Calculations on a Ge_Te^{0} center (site 2 of 2) in Sc8Ge3BiTe4 (R-3m, no. 166) (32-atom supercell, elemental reference states) with HSE06 hybrid DFT (remark: doubtful: it includes the strain energy of another functional's geometry) yield a defect formation enthalpy ΔH_f of 1.95 eV. Calculations on a V_Al^{0} center (5-fold site) in LaAl4 (I4/mmm, no. 139) (25-atom supercell, La-rich conditions) with r2SCAN meta-GGA yield a defect formation enthalpy ΔH_f of -0.08 eV. With TPSS, we obtain for a Be_i^{0} center in BeCdSe2 (P-4m2, no. 115) (32-atom supercell, elemental reference states) (remark: doubtful: it includes the strain energy of another functional's geometry) a defect formation enthalpy ΔH_f of 2.42 eV. With r2SCAN meta-GGA, we obtain for a N_i^{0} center in InAl7N8 (Cm, no. 8) (32-atom supercell, elemental reference states) a defect formation enthalpy ΔH_f of 4.05 eV. With r²SCAN+D3(BJ)-ATM, we obtain for a N_Si^{0} center in Ti4AlSiN2 (P-6m2, no. 187) (32-atom supercell, elemental reference states) a defect formation enthalpy ΔH_f of 1.02 eV. Calculations on a V_Y^{0} center (site 1 of 2) in NaYO2 (C2/c, no. 15) (32-atom supercell, elemental reference states) with MACE-MPA-0+D3(BJ) (machine-learned potential) yield a defect formation enthalpy ΔH_f of 12.61 eV. Calculations on a V_Ag^{0} center (site 2 of 7) in AuAg14Bi (Amm2, no. 38) (32-atom supercell, elemental reference states) with r²SCAN+rVV10 yield a defect formation enthalpy ΔH_f of 1.07 eV. With r²SCAN+SOC, we obtain for a V_Pd^{0} center (site 1 of 3) in La2Pd4Ge3Si (P-4m2, no. 115) (30-atom supercell, elemental reference states) (remark: doubtful: it includes the strain energy of another functional's geometry) a defect formation enthalpy ΔH_f of 1.81 eV. With r2SCAN meta-GGA, we obtain for a Mn_Ni^{0} center in MnFe4Co2Ni (I4/mmm, no. 139) (32-atom supercell, elemental reference states) a defect formation enthalpy ΔH_f of 0.52 eV. With r2SCAN meta-GGA, we obtain for a neutral Se vacancy (site 4 of 4) in Cd5HgSe4Te2 (Cm) (36-atom cell, from the pure elements) a defect formation enthalpy ΔH_f of 2.93 eV. Calculations on a V_Mg^{0} center in MgMn2Te4 (I41/amd, no. 141) (28-atom supercell, elemental reference states) with HSE06 hybrid DFT (remark: doubtful: it includes the strain energy of another functional's geometry) yield a defect formation enthalpy ΔH_f of 2.46 eV. With r²SCAN+SOC, we obtain for a neutral Ga vacancy in LaIr2Ga2 (I4/mmm) (25-atom cell, from the pure elements) (remark: doubtful: it includes the strain energy of another functional's geometry) a defect formation enthalpy ΔH_f of 2.98 eV.